We ran OFR2 on BaCrLi$_2$O$_4$ (I-42m) (lattice fixed to that of Li$_2$SrCrO$_4$) and found that its magnetic moment per atom is 0.25 Bohr magnetons per atom.
We ran LDA on MnNi7 (Fm-3m) and found that its magnetic moment per atom is 0.88 Bohr magnetons per atom.
When O$_6$RuTaTi (P4$_2$nm) is calculated with HSE06, the magnetic moment per atom is 0.11 Bohr magnetons per atom.
When Co$_3$Ni (Pmmn) is calculated with r2SCAN, the magnetic moment per atom is 1.49 Bohr magnetons per atom.